DFT results

[RPBE] MoCoZn2 (P4/mmm), under +2.25% shear between [001] and [110]: density of states N(E) averaged over approximately EF ± 0.2 eV = 1.006 states/eV per atom, average electron speed at the Fermi level = 2.654 10⁵ m/s, electron spin polarization in an energy window around EF = -51.15 %, highest spin moment of any atom = 1.552 μ_B
[PBEsol] AgGa (R-3m): density of states N(E) averaged over approximately EF ± 0.2 eV = 0.340 states/eV per atom, Drude ħω_p (rms average over x, y and z) = 9.254 eV, Drude plasma frequency for light polarized in the basal plane = 9.840 eV, free-carrier plasma energy in the c direction = 7.952 eV, direction-averaged resistivity scaling figure of merit (ρ0λ) = 7.277 10⁻¹⁶ Ω m², (ρλ)_ab = 6.370 10⁻¹⁶ Ω m²